First-principles data

| Formula | System | Method | Remark | q_Bader(Ne) [e] | Largest shift in position of a host atom [Å] | Strain energy of the glass network [eV] |
|---|---|---|---|---|---|---|
| a-MgAl₂O₄ | one Ne atom, most favorable site in one cell, center to nearest glass atom 2.46 Å before insertion, shortest contact after insertion 2.58 Å for Ne–O, no thermal motion | r2SCAN+rVV10 | a learned potential made the glass | -0.06 | 0.15 | 0.05 |